Calculated properties

| formula | space group | theory | result |
|---|---|---|---|
| NaGdCr2O8 | I-4m2, No. 119 | DFT-r2SCAN | volume 13.5 A^3/atom |
| KAgTcCl6 | P-31c, No. 163 | r2SCAN+rVV10 | effective mass of electrons 9.80 m0 |
| Y2TaRu5B2 | P4/mbm, No. 127 | DFT-r2SCAN | volume 14.4 A^3/atom |
| RuRh4Al5 | P4/mmm, No. 123 | DFT-r2SCAN | real permittivity ε′ at 633 nm -0.48; ε″(633 nm) 16 |
| Zr3ZnC2 | P63/mmc | DFT-r2SCAN | EFG V_zz (Zn) -11.3 ×10²¹ V/m²; electric field gradient asymmetry η at the zinc nucleus 0.00; magnitude of the Zn quadrupole coupling constant 33.2 MHz; highest NQR transition frequency for Zn 9.96 MHz; EFG V_zz (C) 0.34 ×10²¹ V/m²; electric field gradient asymmetry η at the carbon nucleus 0.00 |
| Hf2ZrCu | P4/mmm, No. 123 | DFT-r2SCAN | stiffness coefficient c11 195 GPa; stiffness coefficient c12 60.1 GPa; stiffness coefficient c13 92.6 GPa; stiffness coefficient c33 158 GPa; stiffness coefficient c44 60.7 GPa; stiffness coefficient c66 44.8 GPa |
| Ra4Nb3VO12 | Im-3m | r2SCAN+U | site-resolved magnetic moment (Nb) -0.09 Bohr magnetons; site-resolved magnetic moment (V) 2.06 Bohr magnetons |
| VMn2Ru | F-43m, No. 216 | r2SCAN+SOC | total spin magnetisation (μ₀M_spin) 0.46 T |
| Fr4FeSbCl12 | P4/mmm, No. 123 | r2SCAN+U+rVV10 | mean atoms-in-molecules (AIM) basin volume for Fr 39.5 Å^3; mean atoms-in-molecules (AIM) basin volume for Fe 9.3 Å^3; mean atoms-in-molecules (AIM) basin volume for Sb 12.2 Å^3; mean atoms-in-molecules (AIM) basin volume for Cl 31.2 Å^3 |
| CrF3·2H2O | P21/c, No. 14 | r2SCAN+U+rVV10 | volume 8.5 A^3/atom |
| CaV2(P2O7)2 | P-1 | r2SCAN+U | rigidity modulus 48.6 GPa; Young's modulus (Y) 122 GPa; Poisson's ratio σ 0.25; volumetric mass density 3.21 g cm⁻³; bulk modulus 72.7 GPa; universal anisotropy index A^U 1.6 |
| MoPO4 | Cmcm, No. 63 | r2SCAN+U shifted to the HSE06 gap | long-wavelength refractive index 1.88; optical permittivity ε_opt 3.55; n at 589 nm 1.92; birefringence in the long-wavelength limit 0.078; Δn at 589 nm 0.084; Abbe value 36 |
| Cs3Sc2CrTe6 | C2/m, No. 12 | r2SCAN+rVV10 | Cr-projected spin moment magnitude from a calculation with spin-orbit coupling 3.24 Bohr magnetons; total spin moment (SOC included) 3.01 μB per formula unit |
| Fe3Ni4Rh | Pmma, No. 51 | DFT-r2SCAN | calculated energy band gap 0.00 eV |
| Y6CuAl5 | Cmmm, No. 65 | DFT-r2SCAN | stiffness coefficient c44 64.8 GPa; stiffness coefficient c55 67.2 GPa; stiffness coefficient c66 9.3 GPa |
| Zr4Ti | Ibam, No. 72 | DFT-r2SCAN | formation energy per atom 0.08 eV per atom |